Calculated properties

## Ni3In2Ga (space group P6/mmm)
r²SCAN+rVV10 results
formation enthalpy: -0.24 eV per atom

## Cs₆HgC₄₈ (space group P6/mmm)
r2SCAN results
cell volume per atom: 14.0 Å³ per atom

## Mo4O11I2 (space group C2)
r²SCAN+rVV10 results
formation enthalpy: -1.82 eV per atom

## Na₂(BF₄)(BH₄) (space group P-42m)
r2SCAN results
cell volume per atom: 10.9 Å³ per atom

## Sc2AlSi2 (space group Immm), wavelength: 633, thickness: 10
PBEsol results
volume-normalized absorption cross-section of a small spherical particle in water, averaged over λ = 700–1350 nm: 4.6 μm² per μm³
average interband ε2 from 800 to 2500 nm: 23.6

## CuCoMn₂O₆ (space group R3)
r²SCAN+U results
maximum local magnetic moment: 2.74 μB
magnetization: 0.24 T
absolute DOS spin polarization at EF: 100 %
energy by which FM order is favored over the best competing order: -30 meV per magnetic atom

## Sr2Mg3CdAs4 (space group Cm)
the Wannier-Mott model (on r²SCAN's masses and permittivity) results
Wannier exciton Bohr radius aX: 44.5 angstrom
Wannier-Mott exciton binding energy: 0.020 eV

## Pb₂GeS₄ (space group C2/c)
r²SCAN+rVV10, averaged at 300 K results
average effective mass of holes: 0.36 mₑ

## GeSeS (space group Pmmn)
r²SCAN+rVV10 results
ρ_calc: 4.26 g cm⁻³
E_compound − E_competing phases: 42 meV per atom
E_coh: 3.59 eV per atom
measured: GeSeS (β): density = 3.6 g/cm³ (after shock compression)

## Cs2Pd3PtH2 (space group R-3m)
r2SCAN results
cell volume per atom: 18.8 Å³ per atom

## K₂ZnSnSe₄ (space group I-4)
r²SCAN+rVV10 results
cell volume per atom: 29.7 Å³ per atom

## BaRh₂P₂ (space group I4/mmm)
r²SCAN, from the optical spectrum results
intraband plasma frequency: 4.21 eV

## CaAgVO₄ (space group Cmcm)
r2SCAN results
electron effective mass m*: 1.58 mₑ

## OsSb₂ (space group Pnnm), temperature: 300
Boltzmann equation in PET-MAD, on a structure that the potential relaxed and DFT didn't results
fractional contribution of the wave-like channel to κph at T = 300 K from the BTE using a machine-learning potential (MLP): 0.0 %
relative contribution of four-phonon processes to the scattering of heat-carrying modes at 300 K, from the Boltzmann transport equation with a machine-learned potential: 8 %
phonon mean free path at which the normalized cumulative κL reaches 0.5 (BTE with an MLFF, T = 300 K): 70.7 nm

## HoAsS₄ (space group I4₁/acd)
r²SCAN+rVV10 results
ρ_calc: 4.38 g cm⁻³
E_compound − E_competing phases: 82 meV per atom

## Ti₂Rh (space group I4/mmm)
r2SCAN results
flat-surface solar absorptance: 39 %
localized surface plasmon resonance quality factor −ε1/ε2 at 800 nm: 0.00
reflectance at 800 nm: 57 %
light transmittance τv of a layer of thickness 10 nm under daylight illumination: 14 %

## WMoTe₃Se (space group Pm)
r²SCAN, averaged at 300 K results
average effective mass of holes: 1.91 mₑ

## trirutile LiTaWO₆
r2SCAN results
magnetization M: 0.00 μB/atom

## MgTi5Sb2O16 (space group Cmmm)
r2SCAN results
ρ_calc: 4.92 g cm⁻³
E_compound − E_competing phases: 21 meV per atom

## ZnAlAsSe (space group Pmm2)
r2SCAN results
maximum eigenvalue of the hole effective-mass tensor: 6.41 mₑ
m*_DOS,h: 1.30 mₑ
splitting between the top two valence bands at the VBM: 0.40 eV
minimum splitting between the top two valence bands near the VBM: 0.32 eV
average effective mass of the heavier carrier: 0.40 mₑ

## BaSe₃ (space group P-42₁m)
r²SCAN+rVV10 results
average effective mass of the heavier carrier: 2.02 mₑ

## CsBaAuHg3 (space group P3m1)
phonons alone in PBEsol, at 300 K results
electronic mean free path ℓ at T = 300 K: 3.2 nm

## VP₂ (space group C2/m)
r2SCAN results
ρ_calc: 4.59 g cm⁻³
E_compound − E_competing phases: -4 meV per atom
E_coh: 4.47 eV per atom
density of states at the Fermi level: 0.11 per eV per atom
measured: density = 4.557 g/cm³ (X-ray)

## NaCaTi₂VSiO₁₀ (space group C2)
r2SCAN results
formation enthalpy: -3.06 eV per atom